{"compound": "RuAl", "space_group": "Pm-3m", "system": "Cl_i, HCl and H2 partial pressures of 1 bar each, compound formation neglected", "method": "r2SCAN+rVV10 on rescaled r2SCAN geometries", "remark": "not checked against measurements", "log10 of the equilibrium concentration of dissolved Cl in atoms per host atom at 100 °C": -79.4, "log10 of the equilibrium concentration of dissolved Cl in atoms per host atom at 400 °C": -46.4, "log10 of the equilibrium concentration of dissolved Cl in atoms per host atom at 800 °C": -31.0}
{"compound": "SiH2=NH(g) dissociating to SiH2N(g) and H(g)", "system": "parent molecule: silanimine", "method": "r2SCAN-D4//ωB97X-D3(BJ)", "remark": "not checked against measurements", "bond dissociation energy at 0 K [eV]": 4.46}
{"compound": "SiFCH3(ads) → CH3(ads) + SiF(ads) on hexagonal MoSi2(10-11) (Si termination)", "method": "harmonic transition-state theory on RPBE//rev-vdW-DF2", "log₁₀ of the forward rate constant k_f (s⁻¹) at 200 °C": -0.2, "log₁₀ of the forward rate constant k_f (s⁻¹) at 300 °C": 2.0, "log₁₀ of the forward rate constant k_f (s⁻¹) at 400 °C": 3.5, "log₁₀(k_−1/s⁻¹), reverse step, per site with θ = 1 for each reacting adsorbate, T = 300 °C": 0.9}
{"compound": "aqueous cleavage of the Si-B bond of Si(OH)3-BH3⁻ (a cluster model of boron-doped silicon) by water", "system": "extra explicit H2O: 3, medium: pure water, mechanism: direct with no adduct", "method": "DLPNO-CCSD(T)/CBS//B3LYP-D4 plus ωB97M-V/SMD solvation", "remark": "this method missed its lab check; the change with temperature is unreliable", "log10(k_Eyring/s⁻¹) per bond at 80 °C in pure water": -10.7, "log10(k_Eyring/s⁻¹) per bond at 160 °C in pure water": -8.1}